Calculated properties

We ran r2SCAN+rVV10 on an F atom (in a molecule with no bond to the surface; bonded to C; F-C 1.35 Å; one of 2 alike) of intact adsorbed hexafluorobutadiene on amorphous Al2O3 surface at a coverage of 7.2 OH per nm² (coverage 0.90 per nm²) (remark: one small patch, and a learned potential made the glass; the surface is metastable, as it has a lower form) and found that its height above the adsorbate-free surface's top heavy atom is 2.3 Å.
We ran r2SCAN+rVV10 with HSE06 band edges on Pt substituting for Ge (PtGe) in α-GeSe (space group Pnma, No. 62) (remark: a further charge may be stable) and found that its highest stable charge is 0.00 e.
We ran rev-vdW-DF2 on an ordered monolayer of the carboxylic acid C12H25NO2 (R-COOH → RCOO* + H*, R = 11-aminoundecyl, H* on a surface anion) on bare wurtzite ZnO(10-10) (remark: this kind of calculation missed its lab check) and found that its packing density with the lowest energy per molecule (out of 2.98, 3.98 and 4.47) is 2.98 molecules/nm².
We ran PW6B95-D3(BJ)//ωB97X-D3(BJ) on the product complex (PC) for WBr4F + HF → WBr3F2 + HBr (protolysis, gas phase) (doublet) (remark: not checked against measurements; strong spin-orbit coupling is left out) and found that its enthalpy at 298 K relative to the separated reactants is -44.1 kJ/mol.
When the gas-phase protolysis SiH(N(CH3)2)3 + PH3 → CH3N(CH3)SiH(PH2)N(CH3)CH3 + HN(CH3)2 is calculated with transition-state theory with Eckart tunneling on r2SCAN-D4//ωB97X-D3(BJ) (remark: the same calculation in ωB97M-V missed its lab check on rates), the log10 of the rate constant in cm³ molecule⁻¹ s⁻¹ (100 °C, high-pressure limit) is -33.3, the log10 of the rate constant in cm³ molecule⁻¹ s⁻¹ (200 °C, high-pressure limit) is -29.2, the log10 of the rate constant in cm³ molecule⁻¹ s⁻¹ (300 °C, high-pressure limit) is -26.4 and the log10 of the rate constant in cm³ molecule⁻¹ s⁻¹ (400 °C, high-pressure limit) is -24.5.
We ran GGA-PBEsol on rock salt-type ZnO:Li,Y (4.17% Li, 4.17% Y, relative to all cations) (stress-free, one quasi-random Zn44Li2Y2O48 cell) (remark: the same calculation in r2SCAN+rVV10 missed its lab check) and found that its energy relative to the wurtzite phase is 176.7 meV per formula unit.
We ran DD-PBE0 on HSE06 geometries on the Hf–Zr complex (HfLa–ZrLa) in hexagonal La2O3 (charge +1, spin 1/2, about Cs symmetry, nucleus: Zr with 5 O at 2.05 to 2.16 Å, part of the defect and with the most spin) (remark: this charge is never the stable one; the isotropic part lacks core polarization) and found that its axial ⁹¹Zr hyperfine coupling b (A∥ = a + 2b) is -7.35 MHz.
When wurtzite-type Zn0.67Mg0.33O containing Sc at 8.33% of cation sites and charge-balancing cation vacancies at 4.17% of cation sites (stress-free, one quasi-random Zn26Mg16Sc4O48 cell, uniform polarization reversal through the layered hexagonal structure) is calculated with r²SCAN (remark: not checked against measurements), the switching barrier is 20.7 meV per formula unit and the energy of the reversed state relative to the start, with the dopants left in place is 14.6 meV per formula unit.
We ran binary-encounter-Bethe (BEB) theory on G0W0 levels//ωB97X-D3(BJ) on gaseous MoBr(CO) (name: bromo(carbonyl)molybdenum) (remark: not checked against measurements) and found that its total electron-impact ionization cross section at 70 eV is 13.5 Å², its total electron-impact ionization cross section at 100 eV is 12.9 Å², its total electron-impact ionization cross section at 200 eV is 10.1 Å², its total electron-impact ionization cross section at 500 eV is 5.90 Å² and its total electron-impact ionization cross section at 1000 eV is 3.57 Å².
We ran HISS + one-dimensional multiphonon theory with HSE06 coupling on the Ge–Mg complex (GeSi–MgSi) in 4H-SiC (on the hexagonal site of Si and the quasi-cubic site of Si, net spin 2 μB at charge 0 and 1 μB at charge -1) (remark: the pair isn't bound at some charges; from an extrapolated curve; such values missed their lab check badly, and real capture can be far faster) and found that its direct multiphonon capture cross-section at 300 K (hole capture at charge -1) is 1.2e-14 cm².
When a 6-atom Mn cluster on Rh(111) (unreacted with the surface) is calculated with GGA-PBEsol (remark: the same calculation in r2SCAN+rVV10 missed its lab check), the energy of the heaped or upright form less the flat-lying form is 1.33 eV.
When a C atom (bonded to 3 H and Si; one of 6 alike) of intact adsorbed SiMe3(NHSiMe3) on bare Ge(100) p(2×2) surface with tilted dimers (coverage 0.78 per nm²) is calculated with r2SCAN ΔSCF on r2SCAN+rVV10 geometries (remark: its lab check passed, but had no case like this), the core-level C 1s binding energy (from the vacuum level of the adsorbate-free surface, calibrated to one measured line) is 289.46 eV.
We ran RPBE on r2SCAN+rVV10 geometries on (0001)-oriented wurtzite Zn0.67Mg0.33O between shorted (111)-oriented copper electrodes (8 cation planes thick, ordered alloy with zigzag chains of the rarer cation, fcc Cu strained to fit the film, abrupt single-domain model) (remark: not checked against measurements; a band edge is near the Fermi level in r2SCAN+rVV10, so carriers may spill into the film) and found that its out-of-plane electric field in the film (negative if it opposes the polarization) is 1.7 MV/cm.
When the band of the N-C stretch of CH3 bonded to N (mixed with the N-C stretch of CH2 bonded to C and N; the higher in wavenumber of 2 such; one mode per cell) at the reacting site before the step O-H* + O-Hf(NEtMe)3* → (O)2Hf(NEtMe)2* + HNEtMe (earlier: Hf(NEtMe)4 binds at O-H and loses NEtMe as HNEtMe) on OH-terminated amorphous SiO2 (4.1 OH nm⁻²) (1.5 nm² cell) is calculated with GGA-PBEsol (remark: not checked against measurements; one small patch, and a learned potential made the glass), the infrared intensity (per cell, field normal to the surface) is 1.6 km/mol.
When the recoil ejection of HfF5 from the surface of (-111) facet of monoclinic HfO2, bare before replacement of O by 2 F at 10.7 nm⁻² (kick along the outward normal to the group HfF5 as a whole with ligands that it shared with its neighbours, which has 2 Hf-F and 3 F-Hf bonds to the surface and whose Hf lies 1.89 Å below the highest atom, 1.31 nm² cell at 0 K) is calculated with r²SCAN, the mean Bader charge of the Hf bonded to it (before the kick) is 2.74 e.
We ran r2SCAN ΔSCF on r2SCAN+rVV10 geometries on an O atom (in C4H10AlO; bonded to C and Al, and to Cu of the surface) of the adsorbed product of the step AlMe2(OiPr) → AlMe(OiPr)* + Me* on bare (111)-oriented copper surface (coverage 1.14 per nm²) (remark: its lab check passed, but had no case like this; the product may have lower forms) and found that its core-level O 1s binding energy (from the Fermi level, calibrated to one measured line) is 531.05 eV.
We ran r²SCAN on an In atom (bonded to 5 O; 3.15 Å from the defect) at interstitial H (charge -1; as a hydroxyl; nearest metals Zn at 2.5 Å, Ga at 2.7 Å, In at 2.7 Å, Zn at 2.7 Å and In at 2.9 Å) in amorphous In-Ga-Zn oxide (In:Ga:Zn = 3:1:1) (remark: such values missed their lab check, which had only other elements; a learned potential made the glass; it may ionize in a larger cell; metals trap two of the electrons, and in HSE06 such forms are almost never as stable as charge +1) and found that its quadrupole coupling C_Q of ¹¹⁵In is 272 MHz and its field-gradient asymmetry η is 0.20.
We ran rev-vdW-DF2 on AlH3(N(CH3)3) adsorbed on Al-terminated Al3Ti(110) precovered with 15.0 F per nm² (1.4 nm² cell) (remark: the surface itself rearranges; the layer rearranges into a lower form than its reference; an adsorbed state may be short-lived; it may split as it lands; may include a further rebuilding of the surface) and found that its net Bader charge on the adsorbate is 0.12 e, its work function change on adsorption is -1.71 eV and its highest harmonic wavenumber of the adsorbate is 3079 cm-1.
When P42/nmc-phase Hf0.25Zr0.75O2 whose cation sites are 12.5% Ga and whose O sites are 3.12% vacant, the vacancies compensating the dopant (stress-free, one quasi-random Zr21Hf7Ga4O62 cell) is calculated with HSE (remark: not checked against measurements; the tetragonal cell is distorted, and is tetragonal only on average), the mean optical permittivity is 4.51.
We ran HISS on V_O defect in amorphous Sn-Zn oxide, Sn/Zn = 1/2 (remark: a learned potential made the glass; not checked against measurements; some of its traps are shallow in r2SCAN, and may ionise in a larger cell) and found that its standard deviation over sites of the transition level (+2/0) is 0.48 eV, its standard deviation over sites of the transition level (+2/0, after any downhill hop at each charge) is 0.47 eV and its standard deviation over sites of the transition level (+2/0, with both charges kept at one site) is 0.35 eV.
We ran r2SCAN+rVV10 on a single W adatom at an A step (with a square microfacet) of Ag(111) (remark: the adatom is metastable, as it's lower once it enters or rearranges the surface) and found that its energy at the step's foot relative to the terrace is -0.900 eV.
When an O atom (neighbours Ga at 1.85 Å (which has 3 O), Ga at 1.92 Å (5 O), In at 2.30 Å (5 O); 2.5 Å from the defect) at an O vacancy with one H 2.3 Å away (charge 0; as H on metal; the missing O was bonded to 2 In and 1 Ga; the metals nearest to the vacant site are Ga at 1.7 Å, In at 1.8 Å, In at 2.5 Å, Ga at 2.9 Å and Zn at 3.1 Å) in amorphous In-Ga-Zn-O (In:Ga:Zn = 2:3:1) is calculated with LAK on r2SCAN geometries (remark: not checked against measurements; a learned potential made the glass; this form is never the stable one in HSE06), the isotropic ¹⁷O hyperfine coupling is -41.5 MHz, the principal ¹⁷O hyperfine value (smallest in size) is -34.8 MHz, the principal ¹⁷O hyperfine value (middle in size) is -34.9 MHz and the principal ¹⁷O hyperfine value (largest in size) is -54.8 MHz.
When peracetic acid oxidation of the Ge–Ge bond of the Ge model cluster Ge(OH)F2–GeH3 in water (3 further explicit waters, etchant at 1 mol/L, multistep oxidation) is calculated with ωB97M-V/C-PCM//B3LYP-D4 (remark: this method missed its lab check), the Gibbs energy of the reactant complex relative to the separated reactants (25 °C) is 26.2 kJ/mol, the Gibbs energy of the first intermediate relative to the separated reactants (with the bond broken and nothing in its place, 25 °C) is 46.0 kJ/mol, the Gibbs energy of the second intermediate relative to the separated reactants (with the bond broken and nothing in its place, 25 °C) is 33.6 kJ/mol, the Gibbs energy of the third transition state relative to the separated reactants (Ge-O forms, O-O breaks and 2 H transfers, 25 °C) is 99.7 kJ/mol and the Gibbs energy of the product complex relative to the separated reactants (25 °C) is -343.7 kJ/mol.
We ran r²SCAN on interstitial H (charge -1) in amorphous Ga-Zn oxide (Ga:Zn = 2:1) (remark: not checked against measurements; a learned potential made the glass; without the cell's charged background, about 0.2 eV higher per unit of positive charge; with the core hole its sign may differ; some sites include a lasting rearrangement of the glass; most sites probably have a lower form) and found that its initial-state O 1s binding-energy shift (averaged over the O within 4 Å of the defect, relative to the same atoms without it, mean over 32 sites) is -0.11 eV, its initial-state O 1s binding-energy shift (averaged over the O within 4 Å of the defect, relative to the same atoms without it, lowest of 32 sites) is -0.33 eV and its initial-state O 1s binding-energy shift (averaged over the O within 4 Å of the defect, relative to the same atoms without it, highest of 32 sites) is 0.15 eV.